Computed values

Formula, Symmetry, Functional, Theoretical absorption onset relative to the band gap [eV], Direct-transition absorption onset at α = 10 × 10⁴ cm⁻¹ [eV], α at 589 nm (direct transitions only) [per μm], Limiting efficiency of a 0.5-micrometre-thick solar cell based on the direct absorption spectrum [%]
RbNpPo2, R-3m, r²SCAN+rVV10 shifted to the HSE06 gap, 0.02, 1.99, 8.9, 29.4
Sr2SnSe5, P2_12_12, r²SCAN+rVV10 shifted to the HSE06 gap, 0.22, 2.29, 4.3, 20.6
Cs4Ti3S14, C2/c, r²SCAN+rVV10 shifted to the HSE06 gap, 0.00, 2.36, 0.00, 16.6
CuV3(PO4)4, Pm, r²SCAN+U shifted to the HSE06 gap, 0.20, 1.92, 16, 23.0
Rb3Bi2Br3Cl6, P321, r²SCAN shifted to the HSE06 gap + SOC, 0.17, 2.93, 0.00, 7.7
V2MoO8, Cmm2, r²SCAN+rVV10 shifted to the HSE06 gap, 0.93, 3.56, 0.00, 3.2
AuScSnSe3, Pnma, r²SCAN+rVV10 shifted to the HSE06 gap, 1.06, 1.62, 31, 1.8
Ag3In2GaSe6, C2, r²SCAN+rVV10 shifted to the HSE06 gap, 0.11, 2.44, 7.4, 29.5
BiVO(PO4), P-1, r²SCAN+U shifted to the HSE06 gap, 0.11, 2.47, 0.00, 16.9
RbHgFe2Br8, P-1, r²SCAN+U+rVV10 shifted to the HSE06 gap, 0.01, 2.91, 1.7, 18.9
BaSr3N2H2, Cm, r²SCAN shifted to the HSE06 gap, 0.11, 3.05, 0.00, 10.2
Na2PuGeS4, P2/m, r²SCAN shifted to the HSE06 gap, 0.11, 1.27, 5.8, 27.4
RuGe4P4, P1, r²SCAN shifted to the HSE06 gap, 0.18, 2.60, 1.1, 19.0
Na3Ag3P2, R-3m, r²SCAN shifted to the HSE06 gap, 0.28, 1.68, 35, 21.4
Bi2Cu2ZrO4S2, I4/mmm, r²SCAN shifted to the HSE06 gap, 0.38, 2.50, 2.3, 19.7
CuP3O9, Cc, r²SCAN shifted to the HSE06 gap, 0.06, 2.55, 0.00, 13.4